At the PBEsol level, a Zn atom occupying a Fe lattice site in iron monoboride in Cmcm (1 in 12) shows a lattice constant a of 2.842 Å, a lattice constant b of 7.354 Å, a lattice constant c of 2.984 Å, a mean distance from the doped site to its 7 nearest neighbours of 2.221 Å and a change in volume per atom of 0.915 %.
At the PBEsol level, Pd₅AuAg₂ in Pbam shows a density of states within about 0.4 eV of the Fermi level of 0.895 states/eV per atom.